With r2SCAN, we obtain for the (100) surface of SrRhPdP2 (space group I-4m2) (6.2 Å film) a mean distance to the nearest neighbour of 2.497 Å, a distance between the film's outermost nuclei of 4.550 Å and a shortest distance between two atoms of 2.317 Å.